DFT results

crystal, symmetry, case, theory, remark, result
CSi3, "Pmmn, No. 59", -, r2SCAN meta-GGA, -, unit cell dimension a 3.417 Å; b lattice parameter 7.000 Å; c 4.947 Å; mass density 2.701 g/cc; avg. NN distance rNN 1.929 Å; nearest-neighbor distance averaged over Si atoms 1.936 Å
AgCoY4, "C2/c, No. 15", -, MACE-MPA-0 (machine-learned potential), without LO-TO splitting, highest-frequency Γ mode without LO–TO splitting 185 cm-1
Sn2ZnPt9, "P4/mmm, No. 123", "neutral platinum-site vacancy (site 3 of 4), 24-atom supercell", SCAN+rVV10, "doubtful: the average over energy may be far from the value at the Fermi level itself, and can even change the other way", DOS near EF (about ±0.4 eV) 0.505 states/eV per atom
Os2O2Br3Cl, C2, -, rev-vdW-DF2, -, formation energy -0.71 eV atom⁻¹
Ca5SrS6, "C2/m, No. 12", "(010) surface plane, 18.1 Å thick", r²SCAN+D3(BJ)-ATM, -, E_vac − E_VBM 4.64 eV
Pd4Ti3, "I4/mmm, No. 139", "(001) surface plane, 10.2 Å thick", rev-vdW-DF2, -, WF 3.18 eV
Ir6Nb7, "R-3m, No. 166", -, PET-OMAD-S (machine-learned potential), -, elastic stiffness constant C44 75.06 GPa; νH 0.318; polycrystalline P-wave velocity 5.184 km/s; shear sound speed (polycrystalline) 2.680 km/s; Debye temperature from elastic wave velocities 352.9 K
Pt4YCa3, "I4/mmm, No. 139", "neutral yttrium on the calcium site (8-fold site), 32-atom cell, chemical potentials of the pure elements", r²SCAN+SOC, doubtful: it includes the strain energy of another functional's geometry, E_form -1.11 eV
NiAgF2, R-3m, "(11-20) surface, 5.8 Å film", AM05, -, WF 4.35 eV
Ba2OsH6, Fm-3m, "(111) surface, 4.6 Å film", N12-SX, -, EA 1.15 eV
Cd6Fe, "Cmcm, No. 63", -, WC, -, net magnetization 0.30 μB per atom
AlRhRuNb, "P4mm, No. 99", "(110) surface plane, 8.5 Å thick", PET-OMat-S (machine-learned potential), -, specific surface energy 2.01 J m⁻²
Al2PAs, Pca21, -, PET-OMat-S (machine-learned potential), -, B0 72 GPa
GaInS2Se, "Cm, No. 8", "(010) surface plane, 7.6 Å thick", DFT (PBEsol), -, EA 4.24 eV
Al2CuNiRu, "I4mm, No. 107", -, DFT (PBEsol), -, atomic volume 12.3 Å^3/atom
UNa2F6, "P321, No. 150", "neutral sodium-site vacancy, 27-atom supercell", PBEsol+U, -, net spin magnetisation per cell 5 μB; maximum atom-resolved spin moment 1.704 μB